First-principles data

[GGA-PBE] Cu₃Co₅ (space group Pmm2): density = 8.918 g/cm³, mean distance to the nearest neighbour = 2.465 Å, lattice constant a = 2.486 Å, lattice constant b = 4.132 Å, lattice constant c = 8.796 Å, mean distance from the Cu site to its 8 nearest neighbours = 2.520 Å
[GGA-PBEsol] NbW3Ge2Si6 (space group Cm): density = 9.455 g/cm³, mean distance to the nearest neighbour = 2.614 Å, lattice constant a = 7.994 Å, lattice constant b = 4.587 Å, lattice constant c = 9.179 Å, β of the conventional cell = 90.01 °
[r2SCAN meta-GGA] Tl₂CdSe₂O₆ (space group R3̄m): density = 6.857 g/cm³, mean distance to the nearest neighbour = 1.983 Å, lattice constant a = 5.773 Å, lattice constant c = 19.51 Å, mean distance from the Tl site to its 9 nearest neighbours = 3.061 Å
[PBE+D3(BJ)] Bi₂Te (space group P3̄m1): density = 9.019 g/cm³, mean distance to the nearest neighbour = 3.113 Å, lattice constant a = 4.345 Å, lattice constant c = 24.57 Å, mean distance from the Te site to its first shell of neighbours = 3.221 Å
[PBE+D3(BJ)] As8Se9 (space group R-3m): density = 5.779 g/cm³, mean distance to the nearest neighbour = 2.645 Å, lattice constant a = 3.777 Å, lattice constant c = 91.39 Å, mean distance from the Se site to its first shell of neighbours = 2.775 Å
[PBE+D3(BJ)] NbPCl (space group P6̄m2): density = 4.782 g/cm³, mean distance to the nearest neighbour = 2.498 Å, lattice constant a = 3.256 Å, lattice constant c = 24.11 Å, mean distance from the Cl site to its 3 nearest neighbours = 2.543 Å
[GGA-PBEsol] WC (space group P63mc): density = 13.12 g/cm³, mean distance to the nearest neighbour = 1.974 Å, lattice constant a = 3.093 Å, lattice constant c = 5.982 Å, mean distance from the W site to its 4 nearest neighbours = 2.035 Å; vs experiment: WC (hexagonal, P-6m2): density 15630 kg/m³
[rev-vdW-DF2] Zn₅Cd₃O₈ (space group Cm), P = 1 GPa: density = 6.054 g/cm³, mean distance to the nearest neighbour = 2.010 Å, mean distance from the Cd site to its 4 nearest neighbours = 2.178 Å